First-principles data

## Sr3ScP3 (space group P21/c)
r2SCAN+rVV10 shifted to the HSE06 gap results
theoretical absorption onset relative to the band gap: 0.02 eV
direct-transition absorption onset at α = 10 × 10⁴ cm⁻¹: 2.61 eV
α_direct at λ = 589 nm: 0.00 per μm
ideal solar cell efficiency for a 0.5 μm thick absorber with direct absorption only: 14.9 %

## trigonal SrRuVO6 (space group P3)
r2SCAN shifted to the HSE06 gap results
theoretical absorption onset relative to the band gap: 0.05 eV
direct-transition absorption onset at α = 10 × 10⁴ cm⁻¹: 2.88 eV
α_direct at λ = 589 nm: 0.00 per μm
ideal solar cell efficiency for a 0.5 μm thick absorber with direct absorption only: 9.6 %

## Ca3BiAs (space group Pmmn)
r2SCAN+rVV10 shifted to the HSE06 gap results
theoretical absorption onset relative to the band gap: 0.43 eV
direct-transition absorption onset at α = 10 × 10⁴ cm⁻¹: 1.99 eV
α_direct at λ = 589 nm: 16 per μm
ideal solar cell efficiency for a 0.5 μm thick absorber with direct absorption only: 20.5 %

## RhSiTe3 (space group R-3)
r2SCAN+rVV10 shifted to the HSE06 gap results
theoretical absorption onset relative to the band gap: 0.56 eV
direct-transition absorption onset at α = 10 × 10⁴ cm⁻¹: 1.60 eV
α_direct at λ = 589 nm: 24 per μm
ideal solar cell efficiency for a 0.5 μm thick absorber with direct absorption only: 16.2 %